Computed values

a 2-atom W cluster on the bare TiN(100) surface (lowest form found, unreacted with the surface) was studied in DFT (PBEsol) (remark: the same calculation in r2SCAN+rVV10 missed its lab check), where its energy gain per atom on clustering of isolated adatoms (positive if clustering is favourable) equals 1.55 eV, its dissociation energy for loss of one atom as an isolated adatom equals 3.10 eV, its ΔE per atom relative to bulk metal equals 3.55 eV and its per-atom atomisation energy of the adsorbed cluster into gas-phase atoms, leaving the clean slab equals 5.60 eV.
5-atom Cu cluster on α-SiO<sub>2</sub>(101) (cristobalite) with a surface F density of 4.9 nm⁻² (lowest form found, unreacted with the surface) was studied in r2SCAN+rVV10 (remark: this method missed its lab check), where its energy gain per atom on clustering of isolated adatoms (positive if clustering is favourable) equals 1.79 eV, its dissociation energy for loss of one atom as an isolated adatom equals 2.21 eV, its ΔE per atom relative to bulk metal equals 2.12 eV, its per-atom atomisation energy of the adsorbed cluster into gas-phase atoms, leaving the clean slab equals 2.02 eV and its fragmentation energy into adsorbed clusters of 3 and 2 atoms equals 2.41 eV.
Al_2 on unpassivated Si(100) p(2×2) (buckled-dimer reconstruction) (lowest form found, unreacted with the surface) was studied in DFT (PBEsol) (remark: the same calculation in r2SCAN+rVV10 missed its lab check), where its energy gain per atom on clustering of isolated adatoms (positive if clustering is favourable) equals 0.40 eV, its dissociation energy for loss of one atom as an isolated adatom equals 0.80 eV, its ΔE per atom relative to bulk metal equals 0.04 eV and its per-atom atomisation energy of the adsorbed cluster into gas-phase atoms, leaving the clean slab equals 3.76 eV.
Zn ad-cluster of 5 atoms on Ru(0001) (lowest form found, unreacted with the surface) was studied in RPBE (remark: the same calculation in r2SCAN+rVV10 missed its lab check; a larger cell may hold a lower, longer shape), where its energy gain per atom on clustering of isolated adatoms (positive if clustering is favourable) equals 0.03 eV, its dissociation energy for loss of one atom as an isolated adatom equals 0.10 eV, its ΔE per atom relative to bulk metal equals -0.52 eV, its per-atom atomisation energy of the adsorbed cluster into gas-phase atoms, leaving the clean slab equals 1.26 eV and its fragmentation energy into adsorbed clusters of 3 and 2 atoms equals 0.18 eV.